Simulation summary

TaReS3Te [P3m1] / rVV10 / bulk modulus B: 52 GPa